Simulation summary

compound	symmetry	functional	density [g/cm3]	energy relative to the most stable decomposition products [meV/atom]	cohesive energy [eV atom⁻¹]	observed
zinc-blende AsGa	#216	DFT (r2SCAN)	5.28	-454	3.31	density 5.3 g/cm³ (zincblende, 300 K), cohesive energy 155 kcal/mol (zincblende)